Calculated properties

According to HSE06, ZrOTe [P4/nmm] has a theoretical layer band gap of 1.44 eV.

According to HSE06, the lead cadmium chloride PbCd3Cl8 [R-3m] has a theoretical layer band gap of 4.43 eV.

At the r²SCAN+rVV10 level, ZrGeTe3Se [Cmc21] shows a theoretical layer band gap of 0.78 eV, a theoretical layer least direct gap of 0.86 eV and a theoretical layer band gap with spin-orbit coupling of 0.68 eV.

According to HSE06, GaSiS3 [P-31m] has a theoretical layer band gap of 2.70 eV.

At the HSE06 level, the nickel zirconium tin sulfide NiZrSnS3 [P21/m] shows a theoretical layer band gap of 1.04 eV.

At the r²SCAN+rVV10 level, Y2GeCl2 [R-3m] shows a theoretical layer band gap of 0.34 eV and a theoretical layer least direct gap of 0.80 eV.

According to HSE06, the gallium telluride GaTe [C2/m] has a theoretical layer band gap of 2.23 eV.

According to r²SCAN+rVV10, the rhodium vanadium sulfide RhV2S6 [C2/m] has a theoretical layer band gap of 0.00 eV.

At the r²SCAN+rVV10 level, C13H10CuN2O4 [P21] shows a theoretical layer band gap of 1.57 eV and a theoretical layer least direct gap within one spin of 1.59 eV.

According to HSE06, the gold tin sulfide Au2SnS3 [Cmc21] has a theoretical layer band gap of 2.33 eV.

At the r²SCAN+rVV10 level, the barium iridium germanide Ba2IrGe [R3m] shows a theoretical layer band gap of 0.00 eV.

According to HSE06, Sb2Se2S [R3m] has a theoretical layer band gap of 1.14 eV.

At the HSE06 level, C4H6CdN8S2 [P21/c] shows a theoretical layer band gap of 4.26 eV.

According to HSE06, the lithium platinum bromide Li2PtBr6 [P-31m] has a theoretical layer band gap of 3.07 eV.

At the HSE06 level, the manganese protactinium iodide MnPaI6 [C2/m] shows a theoretical layer band gap of 3.00 eV.

At the r²SCAN+U+rVV10 level, the nickel tantalum fluoride NiTa2F12 [P-1] shows a theoretical layer band gap of 5.33 eV, a theoretical layer least direct gap within one spin of 5.36 eV and a theoretical layer band gap with spin-orbit coupling of 5.30 eV.

At the HSE06 level, the calcium chromium fluoride CaCr2F12 [P-1] shows a theoretical layer band gap of 2.95 eV.

According to HSE06, Ca2Br3Cl [C2/m] has a theoretical layer band gap of 6.50 eV.

At the HSE06 level, CoAlCl6 [C2] shows a theoretical layer band gap of 3.66 eV.

At the HSE06 level, the thallium chloride TlCl3 [C2/m] shows a theoretical layer band gap of 3.77 eV.

According to HSE06, the tungsten telluride WTe2 [P-6m2] has a theoretical layer band gap of 1.49 eV.

According to r²SCAN+rVV10, NaGaN4H8 [P21/c] has a theoretical layer band gap of 3.82 eV and a theoretical layer least direct gap of 3.84 eV.

At the HSE06 level, AgAuI2Cl2 [C2/c] shows a theoretical layer band gap of 1.73 eV.

According to HSE06, the samarium bromide SmBr3 [Cmcm] (remark: 4f levels left out) has a theoretical layer band gap of 4.07 eV.